Calculated properties

crystal & symmetry & system & functional & remark & result \\
\hline
tetragonal Sc$_{2}$Cu$_{2}$GeSiSb$_{2}$ & P$\bar{4}$m2 & - & PET-OMat-S (machine-learned potential) & - & min. optical phonon freq. at Γ (imag. as negative) 73.22 cm^-1 \\
trigonal Ta$_{2}$HfSiC$_{4}$ & P3m1 & in the unit cell of Ta$_{2}$TiSiC$_{4}$ & PET-OMat-S (machine-learned potential) & - & bulk modulus B$_{0}$ 220 GPa \\
cubic CaGeTe$_{2}$ & Fd$\bar{3}$m & - & r2SCAN & - & volume 30.0 Å3/atom \\
orthorhombic NbAs (niobium arsenide) & Cmcm & - & LDA & - & DOS near E$_{F}$ (about ±0.4 eV) 0.522 states/eV per atom \\
FePdS2 & P-6m2 & at 4 GPa & HISS & - & magnetic moment per atom 0.77 μ_B/atom \\
Ag2SbAlTe4 & C2 & - & HSE06 & - & crystallographic density D$_{x}$ 5.332 g/cm³; mean nearest-neighbour (NN) spacing 2.723 angstrom; a-axis lattice constant 6.508 angstrom; c 12.87 angstrom; mean distance d$_{avg}$ of the 4 nearest atoms from the Al site 2.633 angstrom \\
In2Al4P5Sb & P3m1 & - & PET-OMAD-S (machine-learned potential) & - & volume 23.3 Å3/atom \\
CdGa3 & Cmmm & - & WC+SOC & doubtful & mean Fermi speed 11.55 10⁵ m/s \\
HfZrNbSb & I4/mmm & on the lattice of ZrTiNbSb & HISS & - & DOS near E$_{F}$ (about ±0.2 eV) 0.373 states/eV per atom \\
tetragonal intermetallic Ir$_{4}$CoAl$_{5}$ & P4/mmm & +1.2% biaxial strain parallel to (001) & r2SCAN & - & R at 589 nm 48.84 %; refractive index at 589 nm 2.875; extinction coefficient at 589 nm 2.732; refractive index at 193 nm 2.385; extinction coefficient at 193 nm 1.332 \\
monoclinic intermetallic Co$_{2}$AgNi$_{5}$ & P2 & +0.75% biaxial strain parallel to (001) & WC & - & DOS near E$_{F}$ (about ±0.2 eV) 1.273 states/eV per atom; spin polarisation of the electronic states near the Fermi level -73.66 %; largest local magnetic moment (spin contribution) 1.777 μ_B \\
LaCdPSe & R-3m & - & PBEsol & - & single-crystal elastic constant C33 15.51 GPa; single-crystal elastic constant C44 18.71 GPa; Poisson's ratio (Voigt–Reuss–Hill average) 0.284; longitudinal sound velocity v$_{l}$ (polycrystalline) 2.764 km/s; polycrystalline transverse sound velocity 1.518 km/s; elastic-constant Debye temperature T$_{D}$ 169.6 K \\
orthorhombic intermetallic Ti$_{5}$Ga$_{6}$ & Cmmm & - & MACE-MPA-0 (machine-learned potential) & - & E$_{f}$ -0.42 eV atom⁻¹ \\
Sc2CoAl & P4/mmm & on the lattice of Sc2CoIn & PBEsol & - & magnetic moment per atom 0.14 μ_B/atom \\
trigonal Fe$_{2}$Ga$_{2}$O$_{5}$ (iron gallium oxide) & P$\bar{3}$m1 & ferromagnetic & HSE06 & - & magnetic moment per atom 0.90 μ_B/atom \\
Ta2TiWN2 & P21/m & - & PBEsol & - & DOS near E$_{F}$ (about ±0.4 eV) 0.476 states/eV per atom \\